Relaxed structures from a DFT study of interstitial Ca at the 90° Shockley partial in Si (Fd-3m)

They can include metastable forms and reference structures, such as a clean host or a free molecule. Learned potentials proposed many of the starting structures, and made any amorphous part.

The defect in the dipole's cell (CaSi576, charge -1, net moment 1 μB), relaxed in r2SCAN:
577
Lattice="18.8602 -18.9094 0.0129 21.0645 18.9094 -0.0214 0 0 15.3992" pbc="T T T"
Si 19.665 -16.149 0.012
Si 21.85 -15.347 0.016
Si 15.082 -12.989 0.009
Si 21.747 -12.99 0.012
Si 17.301 -12.199 0.014
Si 23.931 -12.16 0.011
Si 10.553 -9.864 0.014
Si 17.26 -9.837 0.01
Si 23.896 -9.819 0.007
Si 19.483 -9.055 0.009
Si 19.503 -6.697 0.009
Si 26.112 -6.697 0
Si 8.266 -5.884 0.008
Si 15.063 -5.899 0.004
Si 21.726 -5.907 0.006
Si 28.328 -5.93 0.022
Si 21.819 -3.55 0.005
Si 28.359 -3.583 0.029
Si 15.163 -3.536 0.004
Si 3.689 -2.759 0.019
Si 17.428 -2.759 0.003
Si 17.736 -0.412 0.01
Si 1.105 0.398 0.026
Si 20.267 2.745 0.003
Si 34.058 2.725 -0.01
Si 7.353 2.791 0.001
Si 13.758 2.891 0.017
Si 22.511 3.546 0
Si 15.967 3.601 0.006
Si 16.026 5.938 0.009
Si 22.627 5.903 0.001
Si 29.358 5.859 0.006
Si 31.611 6.647 -0.006
Si 18.236 6.708 0.002
Si 24.868 6.682 0.002
Si 24.901 9.047 0
Si 11.645 9.064 -0.009
Si 18.254 9.056 0.005
Si 13.85 9.829 0.027
Si 20.463 9.846 -0.003
Si 27.134 9.83 0.01
Si 20.428 12.201 -0.005
Si 27.111 12.205 0
Si 16.015 12.948 -0.005
Si 22.637 12.992 -0.006
Si 22.545 15.351 -0.008
Si 18.103 16.133 -0.007
Si 3.367 -0.399 0.079
Si 7.641 0.427 0.07
Si 13.821 12.164 0.061
Si 30.574 -2.836 0.165
Si 13.358 0.608 0.261
Si 31.083 -0.573 0.66
Si 11.146 0.615 1.256
Si 33.352 -0.58 1.671
Si 11.723 -3.43 1.805
Si 10.591 2.867 1.759
Si 16.363 -16.141 1.921
Si 18.559 -15.342 1.939
Si 18.432 -12.987 1.936
Si 25.032 -12.958 1.922
Si 13.912 -12.244 1.933
Si 20.637 -12.2 1.936
Si 13.9 -9.854 1.927
Si 20.59 -9.847 1.931
Si 27.186 -9.816 1.907
Si 16.135 -9.058 1.938
Si 22.795 -9.052 1.933
Si 29.405 -9.091 1.927
Si 9.432 -9.043 1.94
Si 29.39 -6.77 1.934
Si 16.162 -6.686 1.94
Si 22.804 -6.706 1.931
Si 9.439 -6.641 1.928
Si 18.402 -5.907 1.936
Si 25.015 -5.932 1.925
Si 11.686 -5.828 1.868
Si 25.074 -3.59 1.924
Si 4.843 -3.536 1.948
Si 18.502 -3.547 1.938
Si 33.731 -2.88 1.936
Si 20.744 -2.752 1.929
Si 14.054 -2.706 1.908
Si 27.438 -0.503 1.878
Si 21.026 -0.402 1.91
Si 23.283 0.394 1.858
Si 37.744 0.408 1.899
Si 23.615 2.738 1.916
Si 30.171 2.668 1.937
Si 4.092 2.76 1.933
Si 16.98 2.751 1.936
Si 32.806 3.428 1.894
Si 19.204 3.544 1.932
Si 25.899 3.498 1.909
Si 6.242 3.609 1.905
Si 12.726 3.728 1.921
Si 32.742 5.824 1.919
Si 19.309 5.899 1.928
Si 25.99 5.87 1.918
Si 12.744 6.036 1.93
Si 14.959 6.739 1.934
Si 21.532 6.696 1.926
Si 8.35 6.77 1.861
Si 28.27 9.028 1.935
Si 14.957 9.068 1.946
Si 21.564 9.055 1.925
Si 17.157 9.848 1.93
Si 23.788 9.845 1.924
Si 17.119 12.193 1.928
Si 23.763 12.21 1.923
Si 19.315 12.982 1.921
Si 25.987 13.008 1.925
Si 19.222 15.332 1.91
Si 21.407 16.14 1.915
Si 21.109 18.5 1.922
Si 31.584 -6.001 2.022
Si 27.284 -2.844 1.954
Si 7.066 -2.707 1.956
Si 14.538 -0.38 2.007
Si 4.494 0.413 2.001
Si 16.752 0.398 1.96
Si 28.247 6.632 1.954
Si 31.554 -3.672 2.092
Si 6.806 -0.34 2.107
Si 29.568 0.34 2.196
Si 11.246 -0.345 3.462
Si 34.444 0.338 3.715
Ca 31.817 1.26 3.657
Si 9.482 3.685 3.694
Si 26.085 -9.07 3.84
Si 12.777 -9.031 3.844
Si 12.792 -6.636 3.822
Si 24.034 -2.767 3.848
Si 10.665 -2.651 3.752
Si 24.233 -0.415 3.824
Si 36.692 -0.439 3.806
Si 1.119 0.404 3.849
Si 26.433 0.371 3.786
Si 13.7 2.78 3.827
Si 34.157 2.789 3.801
Si 22.523 3.54 3.843
Si 36.344 3.572 3.849
Si 22.637 5.902 3.846
Si 9.458 6.01 3.764
Si 31.609 6.638 3.845
Si 24.88 6.685 3.841
Si 24.918 9.059 3.843
Si 20.42 12.191 3.848
Si 27.154 12.251 3.845
Si 22.627 12.983 3.846
Si 22.528 15.339 3.842
Si 18.126 16.117 3.844
Si 19.668 -16.147 3.871
Si 21.851 -15.342 3.871
Si 15.088 -12.983 3.857
Si 21.742 -12.992 3.862
Si 17.31 -12.201 3.863
Si 23.933 -12.194 3.858
Si 10.552 -9.87 3.859
Si 23.886 -9.852 3.855
Si 17.265 -9.842 3.858
Si 19.487 -9.059 3.858
Si 19.506 -6.703 3.856
Si 26.073 -6.744 3.851
Si 28.29 -6.045 3.857
Si 15.048 -5.874 3.863
Si 21.725 -5.909 3.856
Si 8.327 -5.806 3.862
Si 28.292 -3.739 3.867
Si 21.815 -3.557 3.852
Si 34.816 -3.601 3.878
Si 15.122 -3.5 3.869
Si 8.319 -3.391 3.853
Si 3.664 -2.768 3.865
Si 17.408 -2.747 3.865
Si 3.35 -0.407 3.872
Si 17.722 -0.401 3.922
Si 13.442 0.422 3.899
Si 19.984 0.394 3.872
Si 20.279 2.743 3.853
Si 26.949 2.69 3.877
Si 7.309 2.893 3.857
Si 15.917 3.552 3.856
Si 29.364 5.825 3.905
Si 16.004 5.905 3.858
Si 18.219 6.687 3.851
Si 11.651 6.775 3.851
Si 18.244 9.038 3.85
Si 11.64 9.096 3.859
Si 13.858 9.823 3.878
Si 20.453 9.836 3.85
Si 27.154 9.86 3.852
Si 13.837 12.148 3.91
Si 16.018 12.962 3.861
Si 30.425 -2.862 4.02
Si 29.258 3.424 3.979
Si 7.717 0.603 4.124
Si 29.772 -0.637 4.536
Si 9.921 0.606 5.124
Si 27.601 -0.615 5.538
Si 10.459 2.852 5.626
Si 11.714 -3.438 5.737
Si 33.416 -0.431 5.728
Si 37.748 0.404 5.741
Si 8.364 6.75 5.714
Si 16.358 -16.15 5.814
Si 18.556 -15.351 5.808
Si 18.427 -12.994 5.794
Si 25.031 -12.944 5.796
Si 13.944 -12.211 5.783
Si 20.634 -12.205 5.79
Si 20.586 -9.851 5.786
Si 13.911 -9.835 5.768
Si 27.193 -9.826 5.76
Si 16.145 -9.054 5.781
Si 22.792 -9.059 5.78
Si 29.4 -9.064 5.795
Si 9.432 -9.049 5.785
Si 16.169 -6.688 5.778
Si 22.799 -6.714 5.782
Si 29.387 -6.74 5.804
Si 9.439 -6.649 5.783
Si 31.591 -5.99 5.842
Si 18.408 -5.912 5.781
Si 25.008 -5.945 5.777
Si 11.681 -5.835 5.76
Si 4.827 -3.553 5.78
Si 18.512 -3.556 5.78
Si 25.051 -3.611 5.78
Si 27.261 -2.906 5.775
Si 20.753 -2.756 5.78
Si 33.696 -2.795 5.781
Si 7.036 -2.71 5.77
Si 14.016 -2.699 5.817
Si 21.042 -0.41 5.794
Si 4.332 0.407 5.824
Si 16.591 0.406 5.844
Si 23.267 0.403 5.777
Si 16.968 2.746 5.783
Si 23.588 2.747 5.782
Si 4.096 2.772 5.785
Si 19.2 3.539 5.775
Si 25.849 3.531 5.779
Si 32.887 3.504 5.775
Si 6.251 3.631 5.801
Si 12.673 3.582 5.753
Si 12.713 5.929 5.761
Si 19.307 5.897 5.775
Si 25.977 5.893 5.775
Si 32.784 5.882 5.763
Si 14.925 6.696 5.782
Si 21.533 6.688 5.772
Si 28.231 6.665 5.8
Si 14.94 9.038 5.798
Si 21.563 9.048 5.773
Si 28.265 9.049 5.781
Si 17.148 9.818 5.775
Si 23.788 9.834 5.77
Si 17.121 12.162 5.773
Si 23.758 12.198 5.768
Si 19.312 12.979 5.775
Si 25.979 12.992 5.768
Si 19.227 15.334 5.777
Si 21.415 16.142 5.771
Si 21.14 18.508 5.758
Si 31.558 -3.662 5.894
Si 6.54 -0.375 5.883
Si 14.273 -0.339 5.945
Si 30.611 2.69 5.928
Si 31.137 0.307 6.25
Si 9.825 -0.373 7.309
Si 10.416 -2.682 7.595
Si 24.417 -0.415 7.643
Si 26.731 0.34 7.558
Si 34.512 0.373 7.618
Si 9.479 3.676 7.586
Si 9.45 5.999 7.641
Si 19.674 -16.148 7.731
Si 21.857 -15.346 7.727
Si 15.076 -12.994 7.715
Si 21.749 -12.989 7.715
Si 17.298 -12.203 7.717
Si 23.932 -12.159 7.713
Si 10.553 -9.866 7.711
Si 17.258 -9.84 7.712
Si 23.897 -9.818 7.709
Si 12.784 -9.054 7.695
Si 19.482 -9.055 7.711
Si 26.104 -9.036 7.686
Si 12.812 -6.671 7.673
Si 19.504 -6.697 7.711
Si 26.113 -6.697 7.702
Si 8.266 -5.884 7.707
Si 15.062 -5.9 7.704
Si 21.728 -5.905 7.709
Si 28.327 -5.931 7.725
Si 28.359 -3.585 7.736
Si 34.803 -3.632 7.688
Si 8.194 -3.511 7.697
Si 15.162 -3.537 7.704
Si 21.824 -3.548 7.709
Si 3.689 -2.759 7.721
Si 17.427 -2.759 7.705
Si 24.054 -2.754 7.703
Si 17.735 -0.413 7.713
Si 36.726 -0.416 7.667
Si 1.11 0.399 7.743
Si 19.964 0.399 7.696
Si 20.264 2.745 7.707
Si 27.002 2.696 7.662
Si 34.028 2.706 7.714
Si 7.355 2.791 7.701
Si 13.756 2.891 7.715
Si 22.508 3.547 7.705
Si 15.965 3.602 7.704
Si 36.24 3.552 7.706
Si 29.366 5.845 7.716
Si 16.024 5.939 7.708
Si 22.628 5.903 7.701
Si 31.614 6.643 7.695
Si 11.655 6.74 7.682
Si 18.235 6.71 7.701
Si 24.869 6.681 7.702
Si 24.901 9.047 7.7
Si 11.645 9.063 7.691
Si 18.253 9.057 7.704
Si 13.849 9.829 7.723
Si 20.462 9.846 7.698
Si 27.135 9.829 7.708
Si 20.428 12.2 7.7
Si 27.111 12.204 7.698
Si 16.017 12.942 7.689
Si 22.637 12.992 7.695
Si 22.545 15.35 7.697
Si 18.103 16.129 7.691
Si 3.369 -0.399 7.787
Si 7.642 0.427 7.772
Si 29.301 3.452 7.769
Si 13.82 12.165 7.756
Si 30.58 -2.869 7.868
Si 13.357 0.608 7.96
Si 31.133 -0.645 8.431
Si 11.146 0.615 8.954
Si 33.35 -0.61 9.387
Si 11.722 -3.43 9.504
Si 10.592 2.867 9.458
Si 16.335 -16.147 9.643
Si 18.538 -15.345 9.645
Si 18.429 -12.989 9.639
Si 25.034 -12.958 9.623
Si 13.899 -12.253 9.637
Si 20.636 -12.198 9.636
Si 13.893 -9.863 9.627
Si 20.594 -9.843 9.632
Si 27.187 -9.818 9.607
Si 16.129 -9.064 9.638
Si 29.405 -9.094 9.627
Si 9.433 -9.043 9.638
Si 22.801 -9.042 9.634
Si 29.392 -6.774 9.635
Si 16.159 -6.69 9.64
Si 22.819 -6.693 9.632
Si 9.44 -6.641 9.627
Si 18.401 -5.91 9.636
Si 25.033 -5.909 9.627
Si 11.686 -5.828 9.568
Si 25.112 -3.557 9.628
Si 4.843 -3.536 9.649
Si 18.502 -3.549 9.639
Si 33.743 -2.903 9.636
Si 20.746 -2.752 9.63
Si 14.052 -2.705 9.607
Si 21.032 -0.402 9.612
Si 27.584 -0.429 9.591
Si 23.293 0.395 9.566
Si 37.713 0.401 9.618
Si 23.618 2.739 9.616
Si 4.101 2.76 9.638
Si 16.976 2.753 9.635
Si 32.733 3.392 9.625
Si 19.197 3.547 9.631
Si 25.906 3.498 9.615
Si 6.248 3.61 9.607
Si 12.726 3.728 9.62
Si 32.724 5.805 9.619
Si 19.307 5.901 9.627
Si 25.992 5.871 9.618
Si 12.744 6.036 9.63
Si 14.959 6.741 9.633
Si 21.53 6.698 9.625
Si 8.351 6.769 9.562
Si 28.271 9.031 9.633
Si 14.956 9.07 9.645
Si 21.563 9.056 9.626
Si 17.156 9.849 9.629
Si 23.787 9.846 9.623
Si 17.116 12.193 9.628
Si 23.762 12.21 9.623
Si 19.311 12.987 9.623
Si 25.986 13.008 9.624
Si 19.212 15.337 9.618
Si 21.399 16.141 9.617
Si 21.088 18.5 9.626
Si 31.587 -6.014 9.725
Si 27.329 -2.785 9.662
Si 7.067 -2.708 9.656
Si 14.536 -0.379 9.706
Si 4.498 0.413 9.705
Si 16.748 0.4 9.659
Si 30.382 2.648 9.73
Si 28.248 6.636 9.657
Si 31.565 -3.691 9.803
Si 6.808 -0.341 9.809
Si 29.776 0.35 10.037
Si 11.246 -0.345 11.161
Si 34.263 0.342 11.394
Si 9.486 3.684 11.395
Si 26.087 -9.067 11.539
Si 12.776 -9.031 11.544
Si 12.791 -6.635 11.522
Si 24.047 -2.758 11.547
Si 10.665 -2.651 11.452
Si 24.271 -0.407 11.522
Si 36.574 -0.417 11.493
Si 1.11 0.403 11.547
Si 26.485 0.376 11.48
Si 20.274 2.745 11.549
Si 33.991 2.708 11.523
Si 13.699 2.78 11.527
Si 22.516 3.543 11.537
Si 36.218 3.533 11.534
Si 22.635 5.903 11.544
Si 9.459 6.009 11.464
Si 24.879 6.687 11.54
Si 24.917 9.06 11.542
Si 27.153 9.864 11.549
Si 20.417 12.194 11.549
Si 27.153 12.254 11.543
Si 22.625 12.984 11.545
Si 22.524 15.34 11.541
Si 18.107 16.144 11.543
Si 19.666 -16.146 11.566
Si 21.851 -15.342 11.567
Si 15.068 -13.011 11.556
Si 21.742 -12.992 11.561
Si 17.291 -12.215 11.56
Si 23.933 -12.193 11.557
Si 10.551 -9.869 11.559
Si 17.259 -9.851 11.557
Si 23.888 -9.85 11.554
Si 19.482 -9.063 11.556
Si 19.507 -6.705 11.555
Si 26.081 -6.739 11.55
Si 28.297 -6.036 11.556
Si 15.047 -5.874 11.562
Si 21.728 -5.906 11.555
Si 8.328 -5.806 11.561
Si 28.312 -3.728 11.566
Si 21.824 -3.553 11.55
Si 34.814 -3.612 11.588
Si 15.12 -3.5 11.568
Si 8.319 -3.392 11.553
Si 3.661 -2.768 11.564
Si 17.405 -2.746 11.564
Si 3.344 -0.408 11.57
Si 17.719 -0.4 11.619
Si 13.441 0.422 11.598
Si 19.98 0.396 11.568
Si 26.978 2.699 11.572
Si 7.314 2.893 11.558
Si 15.915 3.553 11.556
Si 29.36 5.83 11.608
Si 16.003 5.907 11.557
Si 31.608 6.64 11.55
Si 18.218 6.69 11.551
Si 11.652 6.773 11.551
Si 18.242 9.041 11.551
Si 11.64 9.094 11.559
Si 13.858 9.819 11.58
Si 20.451 9.838 11.55
Si 13.837 12.142 11.616
Si 16.017 12.956 11.566
Si 30.446 -2.862 11.732
Si 29.312 3.434 11.668
Si 7.721 0.602 11.824
Si 29.883 -0.612 12.242
Si 9.923 0.607 12.824
Si 27.665 -0.611 13.227
Si 10.461 2.851 13.327
Si 11.714 -3.438 13.436
Si 33.408 -0.427 13.42
Si 37.707 0.397 13.41
Si 8.364 6.75 13.413
Si 21.112 18.508 13.446
Si 16.325 -16.152 13.477
Si 18.53 -15.355 13.486
Si 18.421 -12.997 13.487
Si 25.031 -12.944 13.495
Si 13.942 -12.206 13.48
Si 20.629 -12.207 13.486
Si 20.585 -9.853 13.484
Si 13.912 -9.832 13.468
Si 27.193 -9.827 13.459
Si 16.145 -9.052 13.479
Si 22.792 -9.059 13.478
Si 29.4 -9.064 13.494
Si 9.433 -9.047 13.486
Si 16.17 -6.687 13.476
Si 22.801 -6.713 13.481
Si 29.388 -6.741 13.503
Si 9.439 -6.648 13.483
Si 31.592 -5.993 13.548
Si 18.409 -5.911 13.478
Si 25.012 -5.941 13.475
Si 11.681 -5.834 13.46
Si 4.827 -3.553 13.478
Si 18.512 -3.555 13.476
Si 25.061 -3.606 13.477
Si 27.272 -2.894 13.468
Si 20.753 -2.755 13.475
Si 33.694 -2.79 13.489
Si 7.036 -2.711 13.469
Si 14.016 -2.699 13.517
Si 21.042 -0.409 13.484
Si 4.333 0.407 13.519
Si 16.59 0.406 13.543
Si 23.267 0.405 13.461
Si 16.967 2.747 13.483
Si 23.585 2.749 13.468
Si 4.097 2.771 13.48
Si 19.199 3.54 13.473
Si 25.845 3.531 13.462
Si 32.861 3.517 13.479
Si 6.252 3.63 13.499
Si 12.674 3.582 13.454
Si 12.713 5.929 13.462
Si 19.306 5.898 13.474
Si 25.975 5.895 13.474
Si 32.786 5.887 13.469
Si 14.926 6.696 13.484
Si 21.532 6.688 13.471
Si 28.224 6.68 13.494
Si 14.94 9.036 13.501
Si 21.563 9.048 13.471
Si 28.262 9.059 13.479
Si 17.148 9.819 13.479
Si 23.788 9.834 13.469
Si 17.12 12.162 13.478
Si 23.758 12.198 13.466
Si 19.307 12.986 13.473
Si 25.979 12.992 13.468
Si 19.217 15.343 13.469
Si 21.407 16.144 13.468
Si 31.563 -3.667 13.606
Si 6.541 -0.376 13.58
Si 14.272 -0.338 13.644
Si 30.632 2.688 13.568
Si 31.223 0.384 13.868
Si 9.826 -0.373 15.009
Si 26.709 0.332 15.223
Si 10.417 -2.682 15.295
Si 24.401 -0.418 15.329
Si 34.52 0.388 15.3
Si 26.979 2.693 15.347
Si 9.478 3.676 15.286
Si 9.45 6 15.34
Si 12.785 -9.052 15.395
Si 26.104 -9.037 15.384
Si 12.813 -6.67 15.373
Si 34.8 -3.623 15.392
Si 8.194 -3.51 15.397
Si 24.046 -2.758 15.395
Si 36.726 -0.413 15.366
Si 19.965 0.399 15.389
Si 29.254 3.475 15.353
Si 36.257 3.561 15.387
Si 11.655 6.741 15.382
